Calculated properties

[r2SCAN] Mg2V2O7 (magnesium pyrovanadate) (space group No. 12), -1% biaxial strain in the (100) plane: largest Mg–ligand distance in the first coordination shell = 2.192 Å, εzz (z normal to the (100) plane) = 1.190 %